We ran LAK on CsGeF3 (space group R3c, rhombohedral) and found that its ΔE_f is -2.72 eV atom⁻¹.
We ran mBJ on KH2PO3Se (space group Cm, monoclinic) (under +3.6% shear between [100] and [010]) and found that its electron band mass is 0.86 m_e.